DFT results

## a Si vacancy with added H near the interface of pseudomorphic Si0.75Ge0.25 on Si(001), 3.4 Å into the Si from interface 1
HISS results
remark: one site in one model; shallow levels aren't counted
equilibrium trap charge state with the Fermi level at E_v of Si0.75Ge0.25: 0.00 e
lowest-energy charge state with the Fermi level at the Si0.75Ge0.25 CBM: -2 e

## the reaction NH3* → NH2* + H* on Al/Ni-terminated NiAl(110) precovered with 6.4 NH per nm², 0.94 nm² cell
harmonic transition-state theory on rev-vdW-DF2 results
remark: this method missed its lab check on clean surfaces' barriers
300 °C reverse rate constant per site at unit coverages, log10(k/s⁻¹): 3.8
log10 of the reactive uptake coefficient at 300 °C, excluding site blocking by the layer: -4.9

## Ga at the [1-10] Σ19 (116) symmetric tilt grain boundary in bcc Mo, area per solute atom of 0.61 nm²
RPBE results
remark: the same calculation in r2SCAN missed its lab check
E_seg at the most favorable segregation site, relative to a substitutional site in bulk Mo (negative if bound): -0.90 eV

## PtAl2 (platinum dialuminide) (space group Fm-3m), vacancy-assisted Mo migration, substitutional on the Al site, paired with V_Al
optB86b-vdW on r²SCAN geometries results
remark: the same calculation in r2SCAN missed its lab check
activation energy of diffusion at a fixed vacancy concentration: 1.36 eV